First-principles data

clean (111) surface of iridium, surface Ir atom (bonded to H and 9 Ir; level with the adsorbate-free surface's top heavy atom; one of 5 alike) beside reacted H2Se (split into Se (on Ir) and 2 × H (on Ir)), coverage 0.98 per nm² by r2SCAN+rVV10 (remark: other products may be lower) → bond length Ir-H 1.87 Å, shortest bond length Ir-Ir 2.67 Å, longest bond length Ir-Ir 2.77 Å